Computed values

Compound & System & Method & Remark & Infrared intensity (per cell, field normal to the surface) [km/mol] \\
\hline
otherwise H-terminated Si(110) & band of the symmetric Si-Cl stretch of Cl bonded to Si (mixed with the Si-Si stretch of SiH bonded to two Cl and Si; one mode per cell) at the reacting site after the step SiHCl3(g) → SiHCl2* + Cl* (at two bonded surface atoms (bare Si and bare Si)), computational cell 1.3 nm² in area & DFT-PBEsol & not checked against measurements; the product may have lower forms & 31 \\
α-cristobalite SiO2(101) surface with 4.9 single silanol groups per nm² & band of the bend of OH bonded to Si (mixed with the motion of the slab's own bonds; Si-O stretch of OH bonded to Si; the higher in wavenumber of 2 such; 3 modes per cell) at the reacting site before the step O-H* + HfBr4 → O-HfBr3* + HBr, computational cell 1.6 nm² in area & r²SCAN+rVV10 & not checked against measurements & 6.6 \\